monoclinic In₂PbCl₂Br₂ (C2/m), +2.4% (001) biaxial strain by r2SCAN+rVV10 → first-shell Pb bond distance (max.) 3.007 Å, out-of-plane strain normal to (001) -5.768 %
β-PbO (Pbcm), at 4 GPa by r2SCAN+rVV10 → first-shell Pb bond distance (max.) 2.452 Å, volume change -9.595 %
monoclinic Pb₄Cd₂Te₅Se (C2/m), -1% (001) biaxial strain by r2SCAN → first-shell Pb bond distance (max.) 3.334 Å, out-of-plane strain normal to (001) 1.022 %
orthorhombic TaPb₂ (Fddd), [010] axis strained uniaxially by +1% by r2SCAN → first-shell Pb bond distance (max.) 3.744 Å, mean strain normal to the load axis -0.330 %
monoclinic PbRuO₃ (P2₁/m), at a pressure of 8 GPa by HSE06+D3 → first-shell Pb bond distance (max.) 2.406 Å, volume change -7.277 %
orthorhombic Pb₂Zn₂S₃Te (Amm2), at a pressure of 1 GPa by HSE06 → first-shell Pb bond distance (max.) 3.297 Å, volume change -2.319 %
orthorhombic ZrZnPbAl (Pmmm), -1.6% (001) biaxial strain by r2SCAN → first-shell Pb bond distance (max.) 3.076 Å, out-of-plane strain normal to (001) 1.845 %
monoclinic PbGe₃O₈ (C2/m), [010] axis strained uniaxially by -0.8% by r2SCAN → first-shell Pb bond distance (max.) 2.146 Å, mean strain normal to the load axis 0.297 %
triclinic Pb₄H₆Cl₁₀Si₄ (P-1), [100] axis strained uniaxially by -2.4% by r2SCAN+D3(BJ) → first-shell Pb bond distance (max.) 1.774 Å, mean strain normal to the load axis 0.294 %
orthorhombic Pb₂FeTaO₆ (Pmm2), [001] axis strained uniaxially by +2% by r2SCAN (remark: not the ground state) → first-shell Pb bond distance (max.) 3.280 Å
orthorhombic Nb₅Pb (Cmmm), +0.5% (010) biaxial strain by r2SCAN → first-shell Pb bond distance (max.) 3.515 Å, out-of-plane strain normal to (010) -0.490 %
orthorhombic Pb₃O₄ (Pbam), +1% (001) biaxial strain by HSE06 → first-shell Pb bond distance (max.) 3.251 Å, out-of-plane strain normal to (001) -0.271 %